Simulation summary

Within PBEsol, SrCuBiS₃ (Cmcm, #63) is found to have a lowest zone-center optical phonon frequency (negative if imaginary) of 39.38 cm-1, an average ε_∞ of 9.276 and an orientationally averaged refractive index in the long-wavelength limit of 3.046.
CdSc₂ZrO (P4/mmm, #123) was studied in PBEsol, where its lowest zone-center optical phonon frequency (negative if imaginary) equals 129.7 cm-1, its basal-plane resistivity due to electron-phonon scattering at room temperature equals 26.00 μΩ·cm, its c-axis ρ_e-ph at room temperature equals 21.04 μΩ·cm, its electron-phonon coupling parameter equals 0.265 and its electron mean free path at room temperature equals 7.177 nm.